Calculated properties

Task: estimate the r²SCAN+U and HSE06 result for DyCrO4 in No. 98 (remark: signs depend on the cell's orientation).
Answer: piezoelectric polarisation per unit strain, e14 -0.14 C m⁻²

Task: estimate the DFT-r2SCAN result for CaO2 in Pna21 (remark: signs depend on the cell's orientation).
Answer: piezoelectric polarisation per unit strain, e15 -0.02 C m⁻², piezoelectric polarisation per unit strain, e24 -0.12 C m⁻², piezoelectric polarisation per unit strain, e31 -0.04 C m⁻², piezoelectric polarisation per unit strain, e32 -0.03 C m⁻² and piezoelectric polarisation per unit strain, e33 -0.29 C m⁻²